Computed values

HSE06 ΔSCF predicts that a Si atom (bonded to 1 O at 1.67 Å and 3 Si at 2.33 to 2.42 Å; 1.0 Å into the Si from the interface) in a stack of SiO2-covered Si(111) (remark: atoms' shifts narrowly missed their lab check; one small model of the interface; the frozen core made Si's shifts 12% too large in test molecules) has a core-level Si 2p binding-energy shift (relative to the mean line inside the Si) of 0.95 eV.